Simulation summary

| formula | space group | system | method | remark | result |
|---|---|---|---|---|---|
| chalcopyrite AgAlSe2 | I-42d, No. 122 | silver-site ruthenium, 1 in 10 | PBEsol | - | energy of substitution 2.82 eV |
| HgZn2Te3 | Cm, No. 8 | tellurium-site chlorine (site 1 of 6), 1 in 18 | r²SCAN+SOC | doubtful: it includes the strain energy of another functional's geometry | energy of substitution 0.14 eV |
| ordered BeZn0.25Cd0.75S0.5Te1.5 | Fmm2, No. 42 | - | MACE-MPA-0 (machine-learned potential) | - | GH 20.43 GPa; modulus of elasticity (Hill average) 54.19 GPa; highest Γ-point phonon frequency of the simulation cell 507.8 cm-1; mixing enthalpy with respect to Pmm2 Be2Cd2STe3 and Pmm2 Be2Zn2STe3 2.909 meV atom⁻¹; νH 0.326; polycrystalline longitudinal sound velocity 3.951 km/s |
| W2MoReS8 | Imm2, No. 44 | neutral molybdenum self-interstitial, 24-atom cell | r²SCAN+rVV10 | doubtful: the cells may differ in a second way, such as a distortion that only some of them made, so their differences needn't come from the stated change | maximum change in position of a host atom 1.025 Å |